{"formula": "AgAu5Cu10", "sg": "Immm", "xc": "DFT-PBEsol", "V/N [A^3/atom]": 13.7}
{"formula": "NaMnCl3", "sg": "R-3", "case": "(10-11) surface, 10.8 Å film", "xc": "r2SCAN+rVV10", "remark": "doubtful: it includes the strain energy of another functional's geometry", "surface energy σ [J m⁻²]": 0.39}
{"formula": "LuSb2O4Cl", "sg": "P4/mmm, tetragonal", "case": "S_O, 1 in every 16 substituted", "xc": "DFT-HSE06", "remark": "doubtful: the cells may differ in a second way, such as a distortion that only some of them made, so their differences needn't come from the stated change", "computed widest band gap in the vicinity of the Fermi level [eV]": 3.330, "computed ε(lowest unoccupied) − ε(highest occupied) [eV]": 3.330}
{"formula": "TaPtTe5", "sg": "Cmcm, orthorhombic", "xc": "DFT (LDA)", "computed energy gap [eV]": 0.00}
{"formula": "ordered Ge0.6875Si0.3125", "sg": "Cm, monoclinic", "case": "neutral V_Si (site 3 of 5), Ge-rich case, periodic cell with 48 atoms", "xc": "DFT-r2SCAN", "remark": "doubtful", "defect formation energy [eV]": 2.97}
{"formula": "LaCoIn5", "sg": "P4/mmm, tetragonal", "xc": "DFT-PBEsol", "DOS near EF (about ±0.4 eV) [states/eV per atom]": 0.475}
{"formula": "Cu7P", "sg": "Fm-3m, cubic", "xc": "rMS-RPBEl", "DOS near EF (about ±0.4 eV) [states/eV per atom]": 0.285}
{"formula": "La4Ti2N4Te3S", "sg": "Amm2, orthorhombic", "xc": "DFT-HSE06", "mixing enthalpy with respect to I4/mmm La2TiN2S2 and I4/mmm La2TiN2Te2 [meV atom⁻¹]": 13.73}
{"formula": "ZnO (zinc monoxide)", "sg": "F-43m, cubic", "case": "Ni_Zn, 1 in every 27 substituted", "xc": "DFT-r2SCAN", "lattice parameter along the a axis [Å]": 4.552, "change in average atomic volume [%]": -0.064}
{"formula": "Ni2CuAl5", "sg": "P2", "xc": "DFT-PBEsol", "DOS near EF (about ±0.4 eV) [states/eV per atom]": 0.311}
{"formula": "infinite-layer SrCuO2", "sg": "P4/mmm, tetragonal", "case": "Ge_Cu, 1 in every 8 substituted", "xc": "DFT-HSE06", "remark": "doubtful", "substitutional energy [eV]": -2.02}
{"formula": "Be2Cu4Sn2PS7", "sg": "Cm, monoclinic", "case": "large pair separation", "xc": "LAK", "computed widest band gap in the vicinity of the Fermi level [eV]": 0.408, "computed ε(lowest unoccupied) − ε(highest occupied) [eV]": 0.000}
{"formula": "NbWV2S8", "sg": "Pmm2", "case": "neutral S vacancy (next to 2 Nb and 1 V), 24-atom cell", "xc": "r2SCAN+D3(BJ)", "DOS near EF (about ±0.4 eV) [states/eV per atom]": 0.364, "spin polarization P close to the Fermi level [%]": -13.48, "net μ_spin per cell [μ_B]": 3.036, "largest atomic spin magnetic moment [μ_B]": 0.902}
{"formula": "ordered Mg0.5Hg0.5S", "sg": "Pna21, orthorhombic", "case": "(100) surface, film 3.5 angstroms in thickness", "xc": "TASK", "valence band maximum below the vacuum level [eV]": 5.98}
{"formula": "MnPdGa2", "sg": "P4/mmm", "case": "(110) surface, 3.9 Å film", "xc": "DFT-HSE06", "remark": "doubtful: it includes the strain energy of another functional's geometry", "surface energy σ [J m⁻²]": 0.86}
{"formula": "Hf4Zr4MoW3Ir4", "sg": "P-43m", "xc": "DFT-r2SCAN", "crystallographic density Dx [g/cm³]": 14.59, "mean NN distance [Å]": 2.844, "lattice parameter along the a axis [Å]": 6.574, "mean Mo–neighbor distance (8 nearest neighbors) [Å]": 2.842, "mean W–neighbor distance (8 nearest neighbors) [Å]": 2.848}
{"formula": "InGaSTe", "case": "neutral Te_S in a sheet, relative to the pure elements, supercell of 36 atoms", "xc": "DFT-r2SCAN", "defect formation energy [eV]": 0.46}
{"formula": "Al4P2AsSb", "sg": "P3m1, trigonal", "case": "(11-20) surface, film 4.0 angstroms in thickness", "xc": "PBEsol+D3(BJ)", "valence band maximum below the vacuum level [eV]": 5.64}
{"formula": "Ti4VGe3", "sg": "I4/mcm", "case": "(101) surface, 11.1 Å film", "xc": "DFT-r2SCAN", "WF [eV]": 3.85}
{"formula": "AgGaP2Se6", "sg": "P-31c, trigonal", "case": "nanosheet, layer number N = 1", "xc": "optPBE-vdW", "valence band maximum below the vacuum level [eV]": 5.68}
{"formula": "Ag4Cu5", "sg": "P3m1, trigonal", "case": "Au_Ag (site 3 of 4), doped with 3.57% gold", "xc": "DFT-PBEsol", "DOS near EF (about ±0.4 eV) [states/eV per atom]": 0.293}
{"formula": "Zr2AuZn", "sg": "P4/mmm, tetragonal", "case": "(110) surface, film 8.7 angstroms in thickness", "xc": "DFT-HSE06", "DOS near EF (about ±0.2 eV) [states/eV per atom]": 0.873}
{"formula": "Y3Cu2Al", "sg": "P4/mmm, tetragonal", "xc": "SevenNet-0 (machine-learned potential)", "V/N [A^3/atom]": 22.0}
{"formula": "GaAl2AsSb2", "sg": "I-4m2", "case": "(100) surface, 6.4 Å film", "xc": "PBEsol+D3(BJ)", "remark": "doubtful", "WF [eV]": 4.86}
{"formula": "TaPt6Ga", "sg": "P4/mmm, tetragonal", "case": "neutral Ta_Ga, supercell of 32 atoms", "xc": "r2SCAN+SOC", "DOS near EF (about ±0.4 eV) [states/eV per atom]": 0.444}
{"formula": "La2NBi", "case": "slab cut parallel to the (100) plane, ~7 Å thick, outermost La replaced by In", "xc": "DFT-HSE06", "computed energy gap [eV]": 0.00}
{"formula": "LiLuC2O6", "sg": "R-3, rhombohedral", "case": "In_Lu, 1 in every 4 substituted", "xc": "optB88-vdW", "remark": "doubtful: it includes the strain energy of another functional's geometry", "substitutional energy [eV]": 5.68}
{"formula": "MoPt4Ni3", "sg": "C2/m", "case": "Cu substituting for Ni (next to 4 Mo and 8 Pt), 1 in 12", "xc": "DFT-HSE06", "largest atomic spin magnetic moment [μ_B]": 1.405}
{"formula": "Pt3Ag3Te8", "sg": "R-3m, rhombohedral", "case": "neutral Ag_Te (next to 1 Ag and 3 Pt), supercell of 28 atoms", "xc": "DFT-r2SCAN", "mean outward NN displacement Δr around the defect [Å]": 0.124, "largest host-atom relaxation distance [Å]": 0.303}
{"formula": "Y4RuCu3", "case": "slab cut parallel to the (110) plane, film thickness ~7 Å", "xc": "DFT-r2SCAN", "WF [eV]": 3.40}
{"formula": "Ni3Cu2Ga", "sg": "Cmmm, orthorhombic", "case": "(010) surface, film 10.9 angstroms in thickness", "xc": "DFT-r2SCAN", "DOS near EF (about ±0.2 eV) [states/eV per atom]": 0.582}
{"formula": "Pt3Al", "sg": "P4/mbm, tetragonal", "case": "Sn_Al, 1 in every 8 substituted", "xc": "MACE-MPA-0 (machine-learned potential)", "substitutional energy [eV]": 1.56}